DFT results

Calculations on V_O defect in the interface region of a-HfO2 on a-In2O3 (6.5 Å from interface 1 in a-In2O3, coordinated by 4 In) with TASK (remark: one site in one model; a metastable level in HSE06; the glass itself may hold the carrier; a charge may be bound only by the small cell; the same calculation in HSE06 missed its lab check) yield a (+1/0) charge transition level above the VBM of amorphous In2O3 of 1.76 eV.

Calculations on the gas-phase reaction ZnMe(iPr) → ZnHMe + propene with transition-state theory on r2SCAN-D4//PBE0-D3(BJ) (remark: not checked against measurements) yield a common logarithm of the unimolecular rate coefficient in the high-pressure limit (s⁻¹), 200 °C of -6.2, a common logarithm of the unimolecular rate coefficient in the high-pressure limit (s⁻¹), 300 °C of -2.7 and a common logarithm of the unimolecular rate coefficient in the high-pressure limit (s⁻¹), 400 °C of -0.3.